compound; space group; system; theory; result
monoclinic Cu(C4H4N2)(SCN); P2_1; -; r2SCAN+rVV10 and r2SCAN; "frequency of the strongest IR mode 2133 cm⁻¹; maximum IR mode intensity 407 km/mol; infrared intensity sum 1105 km/mol; largest ωLO among the polar modes 3210 cm⁻¹"
monoclinic PdV2O6; C2/c; conduction electrons; HSE06+SOC; "Seebeck coefficient S at T = 300 K and doping concentration 1e+18 cm⁻³ -579 μV/K; Seebeck coefficient S at T = 300 K and doping concentration 1e+19 cm⁻³ -382 μV/K; Seebeck coefficient S at T = 300 K and doping concentration 1e+20 cm⁻³ -197 μV/K; Seebeck coefficient S at T = 300 K and doping concentration 1e+21 cm⁻³ -74 μV/K"